Computed values

r²SCAN gives AgCr5S8 (P2_1/m) a magnetization M of 0.00 μB/atom.

r²SCAN predicts that ZrNb3S6 (P6_322) has a magnetization M of 0.10 μB/atom.

r²SCAN predicts that Gd3AgO6 (P-1) has a magnetization M of 0.00 μB/atom.

r²SCAN predicts that Li3Cd2PtO6 (C2/m) has a magnetization M of 0.08 μB/atom.

r2SCAN+rVV10 gives Co5PtTe12 (C2/m) a magnetization M of 0.00 μB/atom.

r²SCAN predicts that Sc6MnPt5 (Immm) has a magnetization M of 0.00 μB/atom.

r2SCAN+U gives Sr3Fe2SnO9 (P-3m1) a magnetization M of 0.53 μB/atom.

r2SCAN+U gives CoMn3(PO4)4 (Pm) a magnetization M of 0.00 μB/atom.

r2SCAN+rVV10 gives Rb2MnTiS4 (Fddd) a magnetization M of 0.00 μB/atom.

r2SCAN+rVV10 gives ZrCl2 (P-1) a magnetization M of 0.00 μB/atom.

r²SCAN predicts that AcNp2O8 (C2/m) has a magnetization M of 0.09 μB/atom.

r2SCAN+U gives Y3CoO6 (Cmc2_1) a magnetization M of 0.40 μB/atom.